Computed values

Compound  Symmetry  Case  Theory  Remark  Result
monoclinic Hf6CN5  C2/m  -0.8% uniaxial strain along [100]  DFT (r2SCAN)  -  density of states within about 0.4 eV of the Fermi level 0.249 states/eV per atom; energy relative to the unstrained cell 1.338 meV/atom; uniaxial stress, positive in tension -4.327 GPa
monoclinic ZrWS2Te2  Pm  +1.6% uniaxial strain along [010]  PBE+D3(BJ)  -  density of states within about 0.4 eV of the Fermi level 0.331 states/eV per atom; energy relative to the unstrained cell 1.781 meV/atom; uniaxial stress, positive in tension 1.558 GPa
CrMnPGe  Cm  -1% uniaxial strain along [100]  LAK  doubtful  density of states within about 0.4 eV of the Fermi level 0.424 states/eV per atom; largest spin moment on one atom 2.663 μB
Ta5NbC6  C2/m  +1.6% uniaxial strain along [100], other dimensions held  DFT (PBEsol)  -  density of states within about 0.4 eV of the Fermi level 0.320 states/eV per atom; energy relative to the unstrained cell 4.692 meV/atom; uniaxial stress, positive in tension 9.189 GPa
Hf3NbSe8  Pm-3m  at 4.5 GPa  LAK  -  density of states within about 0.4 eV of the Fermi level 0.514 states/eV per atom
tetragonal NiCo7Fe8  P4/mmm  +1% biaxial strain in the (001) plane  vdW-DF-cx  -  density of states within about 0.4 eV of the Fermi level 0.823 states/eV per atom; spin polarisation near the Fermi level -60.09 %; largest spin moment on one atom 2.850 μB
AgBS2  Pmc21  -  optB88-vdW  -  density of states within about 0.4 eV of the Fermi level 0.136 states/eV per atom
hexagonal W3NbSe8  P-6m2  +3% biaxial strain in the (0001) plane  DFT-LDA  -  density of states within about 0.4 eV of the Fermi level 0.229 states/eV per atom